Computed values

MgAg₂SiS₄ [#82]
functional: hybrid DFT (HSE06)
magnetic moment: 0.0 μB per atom

MoAl₂O₆ [#136]
functional: r2SCAN+rVV10
magnetic moment: 0.0 μB per atom

GaV₃O [#63]
functional: DFT (r2SCAN)
magnetic moment: 0.0 μB per atom

Ga₅Ba₅Sb [#187]
functional: DFT (r2SCAN)
magnetic moment: 0.0 μB per atom

WNb₃Ta₄ [#123]
functional: DFT (r2SCAN)
magnetic moment: 0.0 μB per atom

Hf8C3N4 [C2/m]
functional: DFT (r2SCAN)
magnetic moment: 0.0 μB per atom

Mo₂W₅V₄ [#12]
functional: DFT (r2SCAN)
magnetic moment: 0.0 μB per atom

FeZn₃Hg₈Se₁₂ [#1]
functional: r2SCAN+rVV10
magnetic moment: 0.0 μB per atom

Al₄GeSb₂Te [#121]
functional: r2SCAN+rVV10
magnetic moment: 0.0 μB per atom

Nb₃LaO₉ [#12]
functional: hybrid DFT (HSE06)
magnetic moment: 0.0 μB per atom

MnYB [#63]
functional: DFT (r2SCAN)
magnetic moment: 0.0 μB per atom

ZnCu₂GeTe₂S₂ [#1]
functional: DFT (r2SCAN)
magnetic moment: 0.0 μB per atom

PdCa₂Si [#11]
functional: DFT (r2SCAN)
magnetic moment: 0.0 μB per atom

ReSc₃Si₃ [#14]
functional: DFT (r2SCAN)
magnetic moment: 0.0 μB per atom

Zr₄BN [#166]
functional: DFT (r2SCAN)
magnetic moment: 0.0 μB per atom

WNb₂Ba₄O₁₂ [#166]
functional: DFT (r2SCAN)
magnetic moment: 0.0 μB per atom

anti-CdI2-type Ti2O [P-3m1]
functional: r2SCAN+rVV10
magnetic moment: 0.0 μB per atom

VSi [#166]
functional: DFT (r2SCAN)
magnetic moment: 0.0 μB per atom

Hf₄Ba₅S₁₃ [#139]
functional: r2SCAN+rVV10
magnetic moment: 0.0 μB per atom

Hg4BeSe5 [I-4]
functional: HSE06+D3
magnetic moment: 0.0 μB per atom

FeNi₁₅Sr₁₆O₄₈ [#8]
functional: r2SCAN+U
remark: the magnetic order is undecided
magnetic moment: 0.0 μB per atom

CrFe3B2 [Fmm2]
functional: DFT (r2SCAN)
magnetic moment: 1.2 μB per atom

InIr [#12]
functional: DFT (r2SCAN)
magnetic moment: 0.0 μB per atom

InLuO₃ [#185]
functional: hybrid DFT (HSE06)
magnetic moment: 0.0 μB per atom

Zr4PdGa [I422]
functional: DFT (r2SCAN)
magnetic moment: 0.0 μB per atom

SrSeO4 [I41/a]
functional: DFT (r2SCAN)
magnetic moment: 0.0 μB per atom

SiTe [Cmcm]
functional: optB86b-vdW
magnetic moment: 0.0 μB per atom

Sc₄As₃S [#65]
functional: DFT (r2SCAN)
magnetic moment: 0.0 μB per atom

NaLiGa2Si4O12 [C2]
functional: r2SCAN+rVV10
magnetic moment: 0.0 μB per atom

Rb8KNa15Sb8Se32 [I-4]
functional: HSEsol
magnetic moment: 0.0 μB per atom

GdLi₃I₃Br₃ [#8]
functional: r2SCAN+rVV10
remark: the magnetic order is undecided
magnetic moment: 0.7 μB per atom

Rh₄Ru₅ [#139]
functional: DFT (PBEsol)
magnetic moment: 0.0 μB per atom